{"compound": "NaRb₄NBr₂", "space_group": "R3̄m, rhombohedral", "method": "MACE-MPA-0 (machine-learned potential)", "remark": "doubtful: it relaxed to a cell whose proportions differ from the given one's by over 8%", "lowest zone-centre optic mode frequency (negative when imaginary) [cm⁻¹]": 35.22}
{"compound": "In₃P₂", "space_group": "R3̄m, rhombohedral", "system": "constrained to the In₃As₂ lattice", "method": "PET-OMAD-S (machine-learned potential)", "lowest zone-centre optic mode frequency (negative when imaginary) [cm⁻¹]": 42.55}
{"compound": "MoNi₆Zn", "space_group": "P4/mmm, tetragonal", "system": "constrained to the MoPd₆Zn lattice", "method": "HSE", "lowest zone-centre optic mode frequency (negative when imaginary) [cm⁻¹]": -35.60}
{"compound": "wurtzite CdS", "space_group": "P63mc", "system": "-0.75% uniaxial strain along [1-100]", "method": "DFT-LDA", "lowest zone-centre optic mode frequency (negative when imaginary) [cm⁻¹]": 39.74}
{"compound": "LaYOs2Ge2Si4", "space_group": "Amm2", "method": "HSE", "lowest zone-centre optic mode frequency (negative when imaginary) [cm⁻¹]": 92.99}
{"compound": "V₂Ni", "space_group": "Fmmm, orthorhombic", "system": "+2% biaxial strain parallel to (010), zero out-of-plane strain", "method": "MEAM (force field)", "remark": "doubtful: it relaxed to a cell whose proportions differ from the given one's by over 8%", "lowest zone-centre optic mode frequency (negative when imaginary) [cm⁻¹]": 111.8}
{"compound": "rock-salt InN", "space_group": "Fm3̄m, cubic", "system": "+3% strain along the [110] axis, no transverse cell relaxation", "method": "optB88-vdW", "lowest zone-centre optic mode frequency (negative when imaginary) [cm⁻¹]": 197.4}
{"compound": "NiCu₂", "space_group": "I4/mmm, tetragonal", "system": "uniaxial strain ∥ [110]: -2.4%", "method": "GGA-PBEsol", "lowest zone-centre optic mode frequency (negative when imaginary) [cm⁻¹]": 153.7}
{"compound": "IrAuIn₂", "space_group": "Fm3̄m, cubic", "method": "BEEF-vdW", "lowest zone-centre optic mode frequency (negative when imaginary) [cm⁻¹]": 56.68}
{"compound": "1T-SnSe₂", "space_group": "P3̄m1, trigonal", "system": "[112̄0], [0001] shear strain component = +2.25%", "method": "r2SCAN+D3(BJ)", "lowest zone-centre optic mode frequency (negative when imaginary) [cm⁻¹]": 121.8}
{"compound": "PbTe₃", "space_group": "P4/mmm, tetragonal", "method": "GGA-PBEsol", "lowest zone-centre optic mode frequency (negative when imaginary) [cm⁻¹]": 32.17}
{"compound": "BaWSe₄", "space_group": "I4₁/amd, tetragonal", "system": "-2% biaxial strain parallel to (001)", "method": "r²SCAN", "lowest zone-centre optic mode frequency (negative when imaginary) [cm⁻¹]": -31.95}